Simulation summary

According to PBE, YUO₄ [R-3m, #166] has a net magnetization of 0.2 μB per atom.